Simulation summary

We ran MS-B86bl on HfCo$_2$Au (P4/mmm, No. 123) and found that its total magnetic moment per atom is 0.2 μB/atom.
We ran MS2 on ScMnNiPt (F$\bar{4}$3m, No. 216) and found that its total magnetic moment per atom is 1.3 μB/atom.
We ran HISS on BaMn$_2$Bi$_2$ (I4/mmm, No. 139) and found that its total magnetic moment per atom is 0.0 μB/atom.
When thortveitite-type cobalt(II) pyroarsenate (at 15 GPa) is calculated with optB88-vdW+U, the total magnetic moment per atom is 0.5 μB/atom.
When NaMnCl3 (R-3) (+3% biaxial strain in the (11-20) plane, other dimensions held) is calculated with DFT-LDA, the total magnetic moment per atom is 1.0 μB/atom.
We ran r2SCAN meta-GGA on Ti$_3$Co$_6$NiPt$_2$ (C2/m, No. 12) (remark: doubtful) and found that its total magnetic moment per atom is 0.5 μB/atom.
We ran r2SCAN+SOC on ZrCoNi4 (F-43m) (at 2.5 GPa) and found that its total magnetic moment per atom is 0.4 μB/atom.
When MnAu$_2$ (I4/mmm, No. 139) is calculated with r2SCAN+rVV10, the total magnetic moment per atom is 1.4 μB/atom. In the lab, it shows a saturation moment per atom of 1.16 μB (tetragonal, in a saturating field, field-induced ferromagnetic state, extrapolated to infinite field and 0 K, magnetization).